Simulation summary

Formula  System  Functional  Remark  Result
Si(100)-(2×1), with one H on each dimer atom  etch step (*Si)Si(OH)3 + H2O2(g) → *Si(OH) + Si(OH)4(g) (H2O2 breaking the last Si-Si back bond; once the site has reacted with 2 H2O), 1.18 nm² cell  transition-state theory on ωB97M-V//r2SCAN+rVV10 with a CCSD(T) cluster correction  r2SCAN+rVV10 missed its lab check on barriers; a lower path may exist  log10 of the reaction rate per free site (s⁻¹) from the gas at 1 Torr and 25 °C -10.5; log10 of the reaction rate per free site (s⁻¹) from the gas at 1 Torr and 250 °C -5.6; log10 of the reaction rate per free site (s⁻¹) from the gas at 1 Torr and 600 °C -2.8; log10 of the surface reaction rate constant in s⁻¹ at 25 °C, from the adsorbed state -6.2; log10 of the surface reaction rate constant in s⁻¹ at 250 °C, from the adsorbed state 1.4; log10 of the surface reaction rate constant in s⁻¹ at 600 °C, from the adsorbed state 5.6
α-quartz SiO2(0001) with 9.7 geminal silanols per nm²  etch step (*O)SiF3 + NH3(g) → *OH + SiF3(NH2)(g) (NH3 breaking the last Si-O back bond; once the site has reacted with 1 HF), 1.44 nm² cell  transition-state theory on rev-vdW-DF2//r2SCAN+rVV10  r2SCAN+rVV10 missed its lab check on barriers; a higher saddle may lie on the way; the products lie above the transition state  log10 of the reaction rate per free site in s⁻¹ from the gas phase at 1 Torr and 250 °C -2.8; log10 of the reaction rate per free site in s⁻¹ from the gas phase at 1 Torr and 600 °C -0.7; log10 k (k in s⁻¹, reaction from the adsorbed state, 25 °C) -8.0; log10 k (k in s⁻¹, reaction from the adsorbed state, 250 °C) 0.7; log10 k (k in s⁻¹, reaction from the adsorbed state, 600 °C) 5.2
Si0.5Ge0.5(100)-(2×1), with one H on each dimer atom  etch step (*Ge)2(*GeH)Si(OH) + H2O(g) → (*Ge)(*GeH)Si(OH)2 + *GeH (H2O breaking the Si-Ge back bond), at the Si that starts bonded to O at 1.66, Ge at 2.39, Ge at 2.39 and Ge at 2.46 Å, whose 2.39 Å bond breaks, 1.22 nm² cell  transition-state theory on RPBE//r2SCAN+rVV10  r2SCAN+rVV10 missed its lab check on barriers; one random arrangement of the alloy  log10 of the reaction rate per free site in s⁻¹ from the gas phase at 1 Torr and 25 °C -21.2; log10 of the reaction rate per free site in s⁻¹ from the gas phase at 1 Torr and 250 °C -11.2; log10 of the reaction rate per free site in s⁻¹ from the gas phase at 1 Torr and 600 °C -5.8; log10 k (k in s⁻¹, reaction from the adsorbed state, 25 °C) -13.3